Calculations on Sn on Si's site next to Te on Si's site in diamond cubic Si (Fd-3m) (charge +1, spin 1/2, about C3v symmetry, nucleus: Si with 3 Si at 2.33 to 2.34 Å and 1 Te at 2.63 Å, with the most spin, mean of 3 alike) with HSE06 (remark: probably depends on the cell's size; the isotropic part lacks core polarization) yield a weakest principal silicon-29 hyperfine coupling of -2.07 MHz, a median-magnitude eigenvalue of A(²⁹Si) of -2.20 MHz and a largest-magnitude principal value of the ²⁹Si hyperfine tensor of -32.9 MHz.